Simulation summary

Formula  Symmetry  Case  Functional  Remark  Result
Hf$_4$CN$_2$  I-4m2, no. 119  -2.4% biaxial strain in the (100) plane, other dimensions held  DFT (PBEsol)  doubtful  strain energy E$_s$ 27.72 meV/atom
w-boron nitride  -  +2% uniaxial strain along [1-100]  DFT (LDA)  -  strain energy E$_s$ 6.559 meV/atom; uniaxial tensile stress (negative in compression) 18.37 GPa
K4ZnAsP  R3m  -1.5% uniaxial strain along [11-20]  MACE-MPA-0 (machine-learned potential)  -  strain energy E$_s$ 0.613 meV/atom; uniaxial tensile stress (negative in compression) -0.366 GPa
SnGe$_7$Si$_2$  R3m, no. 160  +2% biaxial strain in the (0001) plane  PET-MAD-S 1.6 (machine-learned potential)  -  strain energy E$_s$ 7.671 meV/atom; average of the two in-plane principal stresses (tension taken as positive) 2.540 GPa
Sn$_5$SiGe$_6$  P31m, no. 157  +3% shear strain between [1-100] and [11-20]  DFT (PBEsol)  -  strain energy E$_s$ 2.716 meV/atom; τ 1.012 GPa
Tl$_4$Ga$_4$SSe$_7$  Pm, no. 6  +1% biaxial strain in the (001) plane  PET-OMat-S+D3(BJ) (machine-learned potential)  -  strain energy E$_s$ 1.326 meV/atom; average of the two in-plane principal stresses (tension taken as positive) 0.770 GPa
ZrNbN$_2$  P4/mmm, no. 123  +1% uniaxial strain along [001]  PET-OMat-S (machine-learned potential)  -  strain energy E$_s$ 1.746 meV/atom; uniaxial tensile stress (negative in compression) 4.651 GPa
Sn$_2$GeSi$_2$  Imm2, no. 44  +2.4% uniaxial strain along [100], other dimensions held  PET-OMAD-S (machine-learned potential)  -  strain energy E$_s$ 4.222 meV/atom; uniaxial tensile stress (negative in compression) 2.143 GPa
CaWO4  I41/a  -3% biaxial strain in the (001) plane  DFT (PBE)  doubtful  strain energy E$_s$ 13.46 meV/atom
layered perovskite distrontium ruthenate  -  +1% biaxial strain in the (100) plane  PET-OMat-S (machine-learned potential)  -  strain energy E$_s$ 1.918 meV/atom; average of the two in-plane principal stresses (tension taken as positive) 2.213 GPa
zinc aluminate spinel  -  -2.4% uniaxial strain along [001]  MACE-MPA-0 (machine-learned potential)  -  strain energy E$_s$ 3.032 meV/atom; uniaxial tensile stress (negative in compression) -4.052 GPa
MnFeNi6  P4/mmm  +1.6% uniaxial strain along [001], other dimensions held  PET-OMat-S (machine-learned potential)  -  strain energy E$_s$ 2.146 meV/atom; uniaxial tensile stress (negative in compression) 3.867 GPa
Si$_3$Ge$_3$N$_8$  Pm, no. 6  -0.75% biaxial strain in the (001) plane  DFT (PBE)  doubtful: it includes the strain energy of another functional's geometry  strain energy E$_s$ 5.232 meV/atom
TiO2  Pnma  +2% biaxial strain in the (010) plane  DFT (PBE)  -  strain energy E$_s$ 7.810 meV/atom; average of the two in-plane principal stresses (tension taken as positive) 3.804 GPa
Ag$_4$CuAl$_5$  P-6m2, no. 187  -1.5% uniaxial strain along [0001]  DFT (PBEsol)  doubtful  strain energy E$_s$ 2.124 meV/atom
lead zirconate  P4mm, no. 99  -0.75% biaxial strain in the (100) plane  CHGNet 0.3.0 (machine-learned potential)  -  strain energy E$_s$ 0.980 meV/atom; average of the two in-plane principal stresses (tension taken as positive) -1.397 GPa
Cd$_3$Mn$_2$Te$_5$  R-3m, no. 166  +2.25% uniaxial strain along [11-20], other dimensions held  MACE-MPA-0 (machine-learned potential)  not the ground state  strain energy E$_s$ 2.756 meV/atom; uniaxial tensile stress (negative in compression) 1.400 GPa
kagome LuMn6Sn6  P6/mmm  +2% biaxial strain in the (0001) plane  MACE-MPA-0 (machine-learned potential)  -  strain energy E$_s$ 6.656 meV/atom; average of the two in-plane principal stresses (tension taken as positive) 2.765 GPa
8H-zinc sulfide  P6$_3$mc, no. 186  +1.5% uniaxial strain along [0001]  DFT (LDA)  -  strain energy E$_s$ 1.611 meV/atom; uniaxial tensile stress (negative in compression) 1.844 GPa
tungsten ditelluride  -  ultrathin sheet, +1% biaxial strain in its plane  DFT (r2SCAN)  -  strain energy E$_s$ 2.476 meV/atom; mean normal membrane stress (tension positive) 1.093 N/m
Co$_5$Ni  P2/m, no. 10  +0.75% biaxial strain in the (001) plane  CHGNet 0.3.0 (machine-learned potential)  -  strain energy E$_s$ 0.925 meV/atom; average of the two in-plane principal stresses (tension taken as positive) 1.969 GPa
Ni2In-type MnNiGe  -  -1% biaxial strain in the (0001) plane  SevenNet-l3i5 (machine-learned potential)  -  strain energy E$_s$ 2.899 meV/atom; average of the two in-plane principal stresses (tension taken as positive) -3.799 GPa
TaAl5  R-3c  +1.5% uniaxial strain along [0001]  EAM (force field)  doubtful: it relaxed to a cell whose proportions differ from the given one's by over 8%  strain energy E$_s$ 0.920 meV/atom; uniaxial tensile stress (negative in compression) 1.170 GPa
willemite-II silicon nitride  I-43d, no. 220  +3% uniaxial strain along [001]  DFT (PBE)  -  strain energy E$_s$ 6.546 meV/atom; uniaxial tensile stress (negative in compression) 7.272 GPa
Fe3AlO6  R3  +1.6% uniaxial strain along [0001]  rigid-ion Morse (force field)  -  strain energy E$_s$ 2.154 meV/atom; uniaxial tensile stress (negative in compression) 4.723 GPa
CaMgF4  Cmmm  +3.6% uniaxial strain along [100]  MACE-MPA-0 (machine-learned potential)  -  strain energy E$_s$ 7.224 meV/atom; uniaxial tensile stress (negative in compression) 4.533 GPa
SnSiSe$_4$  C2, no. 5  +0.5% biaxial strain in the (001) plane  DFT (PBEsol)  -  strain energy E$_s$ 0.191 meV/atom; average of the two in-plane principal stresses (tension taken as positive) 0.225 GPa
Fe4CoPt2Ni  Cm  -2.25% biaxial strain in the (001) plane  PET-OMat-S (machine-learned potential)  -  strain energy E$_s$ 10.16 meV/atom; average of the two in-plane principal stresses (tension taken as positive) -5.959 GPa
KCrSe$_2$  R-3m, no. 166  +0.5% biaxial strain in the (0001) plane  MACE-MPA-0 (machine-learned potential)  -  strain energy E$_s$ 0.362 meV/atom; average of the two in-plane principal stresses (tension taken as positive) 0.484 GPa
ScGe$_2$SbTe$_5$  P3m1, no. 156  +2% biaxial strain in the (0001) plane  rev-vdW-DF2  -  strain energy E$_s$ 5.565 meV/atom; average of the two in-plane principal stresses (tension taken as positive) 1.514 GPa
WMoS$_4$  R3m, no. 160  +3% uniaxial strain along [1-100]  MACE-MPA-0+D3(BJ) (machine-learned potential)  -  strain energy E$_s$ 12.62 meV/atom; uniaxial tensile stress (negative in compression) 7.507 GPa
WO3  Pm-3m  +1% biaxial strain in the (001) plane  DFT (PBEsol)  -  strain energy E$_s$ 5.327 meV/atom; average of the two in-plane principal stresses (tension taken as positive) 6.458 GPa